Computed values

HfGe₂ in P6₂22, #180 / PBEsol / formation energy -0.53 eV per atom
CuInSiS4 in Cmcm / r2SCAN+rVV10 / formation energy -0.61 eV per atom
FeGeSi₃₀ in P1, #1 / r2SCAN+rVV10 / formation energy 0.08 eV per atom
ZnAl₂S₄ in P3̄m1, #164 / r2SCAN+D4 / formation energy -1.10 eV per atom
Cs₂HfO₃ in Cmce, #64 / HSE06 / formation energy -2.45 eV per atom
LaPr₂BiO₄I₄ in P4mm, #99 / r2SCAN / formation energy -2.50 eV per atom
NaAgSnTe2 in P4/nmm / r2SCAN+rVV10 / formation energy -0.49 eV per atom
Al₁₃O₂₀ in C2/m, #12 / r2SCAN / formation energy -3.18 eV per atom
Pt2FeAl in Pmmn / r2SCAN / formation energy -0.69 eV per atom
LaYRh₂ in Amm2, #38 / r2SCAN / formation energy -0.78 eV per atom
Cd₂Al₂S₅ in P3̄m1, #164 / r2SCAN / formation energy -0.99 eV per atom
NbCu₄Si₂ in P4₂/mnm, #136 / r2SCAN / formation energy -0.22 eV per atom
CuAsS₂ in Pnma, #62 / r2SCAN+rVV10 / formation energy -0.24 eV per atom
PbPa₂O₆ in Immm, #71 / r2SCAN / formation energy -3.30 eV per atom
Pt₃Au₃Zn₂Al₄ in P3̄m1, #164 / revTPSS / formation energy -0.55 eV per atom
Sc2B3C3 in P63/mcm / r2SCAN / formation energy -0.52 eV per atom
scheelite GdAsO₄ / r2SCAN / formation energy -2.57 eV per atom
BaHfZrOs₃PtAl₂ in Pmmn, #59 / PBEsol / formation energy -0.56 eV per atom
Y₄Hf₅N₁₀ in R3̄m, #166 / PBEsol / formation energy -1.78 eV per atom
Ta3W2Ni4 in I4/mmm / r2SCAN / formation energy -0.23 eV per atom
Bi2PtO4 in Cmce / r2SCAN+D4 / formation energy -0.84 eV per atom
BaSr3N2Br2 in R-3m / r2SCAN / formation energy -1.48 eV per atom
Ta₄SeS₇ in P3̄m1, #164 / r2SCAN+rVV10 / formation energy -1.18 eV per atom
Sc6Ta3C8Br in P-3m1 / r2SCAN / formation energy -0.87 eV per atom
Zn₂₄S₂₃ in Pm, #6 / r2SCAN / formation energy -0.93 eV per atom
CuNbWO₆ in P4̄2₁m, #113 / r2SCAN / formation energy -2.19 eV per atom
Ca6Te2O13 in P1 / r2SCAN / formation energy -2.44 eV per atom
CsLi4AlAs2S in Ibam / r2SCAN+rVV10 / formation energy -1.00 eV per atom
SrTh₂GeBiSb in P3m1, #156 / r2SCAN+rVV10 / formation energy -1.02 eV per atom
KCa₂La₂Fe₂TiSbO₁₂ in P1̄, #2 / r2SCAN / formation energy -2.75 eV per atom
CsMg₄Ga₅Te₁₂ in P1, #1 / r2SCAN / formation energy -0.74 eV per atom
Na6BiTaO8 in P2 / HSE06 / formation energy -1.84 eV per atom